Task: estimate the r²SCAN result for IrPtCo₆Si₄ in Pm, No. 6 ((001) biaxial strain, ε = -0.5%).
Answer: electronic density of states near the Fermi level (within about 0.4 eV) 0.545 states/eV per atom, degree of spin polarisation around EF -32.11 % and largest local spin magnetic moment μ_spin 1.239 Bohr magnetons